Computed values

YAl3C3 (P63/mmc), Ge substituting for Al (3-fold site), 1 in 24 by PBEsol => substitution energy E_sub 1.47 eV
Ta5Si3 (Fmmm), In substituting for Ta (11-fold site), 1 in 20 by TM (remark: doubtful: it includes the strain energy of another functional's geometry) => substitution energy E_sub 2.83 eV
trigonal PtHf2S6 (P-3m1, no. 164), I atom occupying a S lattice site (I_S) (site 3 of 3), 1 in 24 by r²SCAN+rVV10 => substitution energy E_sub 1.13 eV
K2NiF4-type Ca2SiO4 (I4/mmm), Au substituting for Ca, 1 in 10 by vdW-DF-C09 (remark: doubtful: it includes the strain energy of another functional's geometry) => substitution energy E_sub 8.90 eV